{"formula": "C2 Nb3 P2 Sc1", "sg": "P3m1", "xc": "r²SCAN+D3(BJ)", "DOS within ~0.2 eV of EF [states/eV per atom]": 0.222}
{"formula": "Co1 O6 Pb2 Te1", "sg": "R-3", "xc": "LDA", "calculated bandgap energy [eV]": 0.00}